Computed values

DFT-r2SCAN gives an O atom (bonded to 2 In, 1 Ga and 1 Zn; 2.85 Å from the defect) at an O vacancy holding one H (charge +1; as H on metal; the missing O was bonded to 2 Ga and 1 Zn; nearest metals Ga at 1.8 Å, Ga at 2.1 Å, Zn at 2.7 Å, In at 3.6 Å and In at 3.9 Å) in amorphous InGaZnO4 of low density (5.24 g/cm³) (remark: not checked against measurements; a learned potential made the glass; without the cell's charged background, about 0.2 eV higher per unit of positive charge; with the core hole its sign may differ) an initial-state O 1s binding-energy shift (relative to its element's mean in the defect-free film) of 0.61 eV and an initial-state O 1s binding-energy shift (relative to the same atom without the defect) of 0.03 eV.
DFT-r2SCAN gives an O atom (bonded to 4 In; 3.58 Å from the defect) at an O vacancy (charge +2; the missing O was bonded to 1 In and 2 Ga; nearest metals In at 2.1 Å, Ga at 2.6 Å, Ga at 2.7 Å, Zn at 3.2 Å and In at 3.3 Å) in amorphous In-Ga-Zn oxide (In:Ga:Zn = 2:1:1) (remark: not checked against measurements; a learned potential made the glass; without the cell's charged background, about 0.2 eV higher per unit of positive charge; with the core hole its sign may differ) an initial-state O 1s binding-energy shift (relative to its element's mean in the defect-free film) of 0.08 eV and an initial-state O 1s binding-energy shift (relative to the same atom without the defect) of 0.00 eV.
DFT-r2SCAN predicts that an O atom (bonded to 1 In, 1 Ga and 2 Zn; 2.77 Å from the defect) at an O vacancy holding one H (charge +1; as H on metal; the missing O was bonded to 1 In, 2 Ga and 1 Zn; nearest metals Ga at 1.8 Å, Zn at 2.0 Å, Ga at 2.3 Å, In at 2.6 Å and In at 3.3 Å) in amorphous oxide with a metal composition of In:Ga:Zn = 2:1:3 (remark: not checked against measurements; a learned potential made the glass; without the cell's charged background, about 0.2 eV higher per unit of positive charge; with the core hole its sign may differ) has an initial-state O 1s binding-energy shift (relative to its element's mean in the defect-free film) of 0.20 eV and an initial-state O 1s binding-energy shift (relative to the same atom without the defect) of -0.11 eV.
DFT-r2SCAN predicts that an O atom (neighbours Zn at 1.91 Å (which has 3 O), Zn at 1.97 Å (4 O), Zn at 2.03 Å (4 O), Zn at 2.07 Å (4 O); 2.57 Å from the defect) at an O vacancy holding one H (charge -1; as H on metal; the missing O was bonded to 1 In, 1 Ga and 2 Zn; nearest metals Zn at 2.0 Å, In at 2.1 Å, Zn at 2.3 Å, Ga at 2.4 Å and Zn at 2.9 Å) in amorphous oxide with a metal composition of In:Ga:Zn = 5:1:6 (remark: not checked against measurements; a learned potential made the glass; it may ionize in a larger cell; metals trap two of the electrons, and in HSE06 such forms are almost never as stable as charge +1; without the cell's charged background, about 0.2 eV higher per unit of positive charge; with the core hole its sign may differ) has an initial-state O 1s binding-energy shift (relative to its element's mean in the defect-free film) of 0.52 eV and an initial-state O 1s binding-energy shift (relative to the same atom without the defect) of 0.69 eV.
DFT-r2SCAN gives an O atom (bonded to 3 Ga; 2.61 Å from the defect) at an O vacancy (charge 0; the missing O was bonded to 3 Ga; nearest metals Ga at 1.6 Å, Ga at 1.6 Å, Ga at 1.9 Å, Ga at 3.4 Å and Ga at 3.5 Å) in amorphous form of Ga₂O₃ (remark: not checked against measurements; a learned potential made the glass; with the core hole its sign may differ) an initial-state O 1s binding-energy shift (relative to its element's mean in the defect-free film) of 0.17 eV and an initial-state O 1s binding-energy shift (relative to the same atom without the defect) of 0.09 eV.
DFT-r2SCAN gives an O atom (bonded to 4 In; 3.86 Å from the defect) at an O vacancy (charge +2; the missing O was bonded to 1 In, 2 Ga and 1 Zn; nearest metals In at 2.2 Å, Ga at 2.2 Å, Ga at 2.4 Å, Zn at 3.1 Å and Ga at 3.2 Å) in amorphous In-Ga-Zn oxide (In:Ga:Zn = 4:2:3) (remark: not checked against measurements; a learned potential made the glass; the structure isn't a minimum in HSE06; without the cell's charged background, about 0.2 eV higher per unit of positive charge; with the core hole its sign may differ) an initial-state O 1s binding-energy shift (relative to its element's mean in the defect-free film) of 0.34 eV and an initial-state O 1s binding-energy shift (relative to the same atom without the defect) of 0.00 eV.
DFT-r2SCAN gives an O atom (bonded to 1 In and 3 Zn; 2.95 Å from the defect) at an O vacancy (charge +2; the missing O was bonded to 2 In and 2 Zn; nearest metals Zn at 2.1 Å, In at 2.1 Å, In at 2.5 Å, Zn at 2.7 Å and Zn at 3.3 Å) in amorphous oxide with a metal composition of In:Ga:Zn = 1:1:2 (remark: not checked against measurements; a learned potential made the glass; without the cell's charged background, about 0.2 eV higher per unit of positive charge; with the core hole its sign may differ) an initial-state O 1s binding-energy shift (relative to its element's mean in the defect-free film) of 0.28 eV and an initial-state O 1s binding-energy shift (relative to the same atom without the defect) of 0.27 eV.
DFT-r2SCAN gives an O atom (bonded to 2 In and 2 Zn; 3.40 Å from the defect) at an O vacancy (charge 0; the missing O was bonded to 3 In and 1 Ga; nearest metals Ga at 1.5 Å, In at 1.8 Å, In at 2.3 Å, In at 2.8 Å and In at 3.8 Å) in amorphous oxide with a metal composition of In:Ga:Zn = 4:1:1 (remark: not checked against measurements; a learned potential made the glass; with the core hole its sign may differ) an initial-state O 1s binding-energy shift (relative to its element's mean in the defect-free film) of 0.04 eV and an initial-state O 1s binding-energy shift (relative to the same atom without the defect) of -0.01 eV.
DFT-r2SCAN predicts that an O atom (bonded to 1 In, 2 Ga and 1 Zn; 2.75 Å from the defect) at an O vacancy holding two H (charge +2; as one H on metal and a hydroxyl; the missing O was bonded to 1 In, 1 Ga and 2 Zn; nearest metals Ga at 1.7 Å, Zn at 2.1 Å, Zn at 2.3 Å, In at 2.8 Å and Ga at 3.5 Å) in amorphous oxide with a metal composition of In:Ga:Zn = 1:3:2 (remark: not checked against measurements; a learned potential made the glass; without the cell's charged background, about 0.2 eV higher per unit of positive charge; with the core hole its sign may differ) has an initial-state O 1s binding-energy shift (relative to its element's mean in the defect-free film) of 0.17 eV and an initial-state O 1s binding-energy shift (relative to the same atom without the defect) of 0.45 eV.
DFT-r2SCAN gives an O atom (bonded to 3 In and 1 Zn; 3.12 Å from the defect) at interstitial H (charge -1; as a hydroxyl; nearest metals Zn at 2.3 Å, Ga at 2.4 Å, Zn at 2.7 Å, In at 2.8 Å and Ga at 2.8 Å) in amorphous In-Ga-Zn oxide (In:Ga:Zn = 3:1:2) (remark: not checked against measurements; a learned potential made the glass; it may ionize in a larger cell; metals trap two of the electrons, and in HSE06 such forms are almost never as stable as charge +1; includes a lasting rearrangement of the glass; without the cell's charged background, about 0.2 eV higher per unit of positive charge; with the core hole its sign may differ) an initial-state O 1s binding-energy shift (relative to its element's mean in the defect-free film) of 0.24 eV and an initial-state O 1s binding-energy shift (relative to the same atom without the defect) of 0.18 eV.
DFT-r2SCAN gives an O atom (bonded to 3 In; 3.96 Å from the defect) at an O vacancy (charge +2; the missing O was bonded to 2 In and 1 Ga; nearest metals Ga at 1.9 Å, In at 2.2 Å, In at 2.2 Å, In at 3.4 Å and In at 3.8 Å) in amorphous oxide with a metal composition of In:Ga:Zn = 3:1:1 (remark: not checked against measurements; a learned potential made the glass; includes a lasting rearrangement of the glass; without the cell's charged background, about 0.2 eV higher per unit of positive charge; with the core hole its sign may differ) an initial-state O 1s binding-energy shift (relative to its element's mean in the defect-free film) of -0.33 eV and an initial-state O 1s binding-energy shift (relative to the same atom without the defect) of 0.19 eV.
DFT-r2SCAN predicts that an O atom (bonded to 2 In and 1 Ga; 3.20 Å from the defect) at an O vacancy (charge +2; the missing O was bonded to 3 In; nearest metals In at 2.3 Å, In at 2.4 Å, In at 2.5 Å, In at 2.8 Å and Ga at 3.7 Å) in amorphous In-Ga-O with In:Ga = 3:1 (remark: not checked against measurements; a learned potential made the glass; without the cell's charged background, about 0.2 eV higher per unit of positive charge; with the core hole its sign may differ) has an initial-state O 1s binding-energy shift (relative to its element's mean in the defect-free film) of 0.26 eV and an initial-state O 1s binding-energy shift (relative to the same atom without the defect) of -0.03 eV.
DFT-r2SCAN gives an O atom (neighbours In at 2.13 Å (which has 6 O), In at 2.15 Å (5 O), In at 2.18 Å (6 O), In at 2.43 Å (5 O); 3.04 Å from the defect) at an O vacancy (charge +2; the missing O was bonded to 3 In; nearest metals In at 2.1 Å, In at 2.5 Å, In at 3.3 Å, In at 3.4 Å and In at 3.5 Å) in amorphous form of In₂O₃ (remark: not checked against measurements; a learned potential made the glass; includes a lasting rearrangement of the glass; without the cell's charged background, about 0.2 eV higher per unit of positive charge; with the core hole its sign may differ) an initial-state O 1s binding-energy shift (relative to its element's mean in the defect-free film) of 0.53 eV and an initial-state O 1s binding-energy shift (relative to the same atom without the defect) of 0.71 eV.
DFT-r2SCAN gives an O atom (bonded to 3 Ga; 3.98 Å from the defect) at interstitial H (charge -1; as H on metal; nearest metals Ga at 1.7 Å, Ga at 1.8 Å, Ga at 2.3 Å, Ga at 2.8 Å and In at 3.3 Å) in amorphous In-Ga-O with In:Ga = 1:5 (remark: not checked against measurements; a learned potential made the glass; usually not the lowest form at this charge; without the cell's charged background, about 0.2 eV higher per unit of positive charge; with the core hole its sign may differ) an initial-state O 1s binding-energy shift (relative to its element's mean in the defect-free film) of -0.50 eV and an initial-state O 1s binding-energy shift (relative to the same atom without the defect) of -0.10 eV.
DFT-r2SCAN gives an O atom (bonded to 1 In and 3 Zn; 2.67 Å from the defect) at interstitial H (charge -1; as H on metal; nearest metals Ga at 1.7 Å, In at 2.1 Å, In at 2.4 Å, Zn at 2.8 Å and In at 3.0 Å) in amorphous oxide with a metal composition of In:Ga:Zn = 1:2:1 (remark: not checked against measurements; a learned potential made the glass; usually not the lowest form at this charge; includes a lasting rearrangement of the glass; without the cell's charged background, about 0.2 eV higher per unit of positive charge; with the core hole its sign may differ) an initial-state O 1s binding-energy shift (relative to its element's mean in the defect-free film) of -0.20 eV and an initial-state O 1s binding-energy shift (relative to the same atom without the defect) of -0.08 eV.